Simulation summary

cubic ZrC (space group Fm-3m, cubic), Cd_C center by PBEsol on r2SCAN geometries (remark: not checked against measurements) => solution energy of Cd relative to bulk Cd and diamond 4.89 eV
hexagonal NbB2 (space group P6/mmm, hexagonal), Na_i center by PBEsol on r2SCAN geometries (remark: not checked against measurements; it pushes an atom of B off its site) => Na defect formation energy (reference: elemental bulk Na) 11.72 eV
tetragonal Ta4N5 (space group I4/m, tetragonal), Mg_i center by PBEsol on r2SCAN geometries (remark: not checked against measurements) => Mg defect formation energy (reference: elemental bulk Mg) -0.45 eV
Ag atom dissolved interstitially in amorphous Zr2Al2O7, charge 0, mean over cells' lowest sites by DFT-r2SCAN (remark: not checked against measurements; a learned potential made the glass; charge or spin leaves the guest in some cells) => solution energy with respect to elemental bulk Ag 3.00 eV, solution energy relative to an isolated Ag atom 0.13 eV
tetragonal Mo2N (space group I41/amd, tetragonal), Sb_N center by PBEsol on r2SCAN geometries (remark: not checked against measurements; the host's order may not be its lowest; the perfect host can distort, which makes this less sure) => solution energy of Sb relative to bulk Sb and N2 8.59 eV
hexagonal VSi2 (space group P6222, hexagonal), F_i center, most stable site, F next to 1 Si and 2 V, F taken from HF with release of H2 by r2SCAN+rVV10 on rescaled r2SCAN geometries (remark: not checked against measurements) => dissolution energy neglecting zero-point vibrations 4.15 eV, dissolution energy with r2SCAN zero-point correction 4.12 eV
one excess Ti atom in hydrogenated a-SiCN at 39 at.% H, charge 0, mean over cells' lowest sites by HSE06 on r2SCAN geometries (remark: not checked against measurements; the glass is a bond-switching model) => solution energy relative to an isolated Ti atom -3.60 eV
one excess Ir atom in hydrogenated a-SiCN at 21 at.% H, charge +1, Fermi level at mid-gap, mean over cells' lowest sites by HSE06 on r2SCAN geometries (remark: not checked against measurements; the glass is a bond-switching model; the guest binds to a flaw of the glass in some cells) => solution energy relative to an isolated Ir atom -6.71 eV
additional Fe atom in carbon-doped oxide (SiCOH) with one methyl per Si atom, charge 0, mean over cells' lowest sites by PBEsol on r2SCAN geometries (remark: not checked against measurements; the glass is a bond-switching model) => solution energy with respect to elemental bulk Fe 4.18 eV, solution energy relative to an isolated Fe atom -1.48 eV
one excess Sn atom in amorphous carbon hydrogenated to 36 at.% H, charge +2, Fermi level at mid-gap, mean over cells' lowest sites by HSE06 on r2SCAN geometries (remark: not checked against measurements; the glass is a bond-switching model; charge or spin leaves the guest in some cells) => solution energy relative to an isolated Sn atom 2.35 eV
an extra Ir atom in amorphous GeSe2, charge +1, Fermi level at mid-gap, mean over cells' lowest sites by DFT-r2SCAN (remark: not checked against measurements; a learned potential made the glass; the guest binds to a flaw of the glass in some cells) => solution energy with respect to elemental bulk Ir -0.41 eV, solution energy relative to an isolated Ir atom -7.51 eV
cubic Al (space group Fm-3m, cubic), Rh_Al center by RPBE on r2SCAN geometries (remark: not checked against measurements) => Rh defect formation energy (reference: elemental bulk Rh) -2.00 eV
tetragonal TiAl3 (space group I4/mmm, tetragonal), Y_Ti center, rich limits set by the pure elements or spontaneous vacancies, ignoring other compounds by optB86b-vdW on r2SCAN geometries (remark: not checked against measurements) => solution energy of Y under Ti-rich conditions, relative to bulk Y 0.94 eV, solution energy of Y under Al-rich conditions, relative to bulk Y -0.67 eV
TiSi (space group Pnma), Li on Ti's site by PBEsol on r2SCAN geometries (remark: not checked against measurements) => Li impurity formation energy, referenced to bulk Li and bulk Ti 2.13 eV
hexagonal Ti2AlC (space group P63/mmc, hexagonal), Cl_i center, most stable site, Cl next to 2 Ti and 3 Al, Cl taken from HCl with release of H2 by r2SCAN+rVV10 on rescaled r2SCAN geometries (remark: not checked against measurements) => dissolution energy neglecting zero-point vibrations 1.50 eV, dissolution energy with r2SCAN zero-point correction 1.51 eV
an extra Al atom in amorphous Ge2As3Se5, charge +3, Fermi level at mid-gap, mean over cells' lowest sites by DD-PBE0 on r2SCAN geometries (remark: not checked against measurements; a learned potential made the glass; the guest binds to a flaw of the glass in some cells) => solution energy relative to an isolated Al atom -2.84 eV